Task: estimate the r2SCAN shifted to the HSE06 gap result for rubidium potassium cadmium hydride (Rb2KCdH5) in I4/mcm.
Answer: onset of direct absorption at 1 per μm 4.33 eV, computed onset above band gap 0.15 eV, onset of direct absorption at 10 per μm 5.11 eV, direct absorption at 589 nm 0.00 per μm and efficiency of an ideal solar cell 0.5 μm thick by direct absorption 0.0 %